DFT results

compound & symmetry & system & method & remark & quadrupole coupling eQVzz/h of ¹²¹Sb [MHz] & net spin on the atom (in its Voronoi cell) [electrons] \\
\hline
monoclinic InGaZnO4 & P2/m, monoclinic & Sb substituting for Ga (Sb_Ga), Ga and Zn ordered in rows, charge +1, spin 1/2, about Cs symmetry, nucleus: Sb with 5 O at 1.94 to 2.15 Å, part of the defect and with the most spin & PBEsol on HSE06 geometries & this charge is never the stable one & 57.1 & 0.234 \\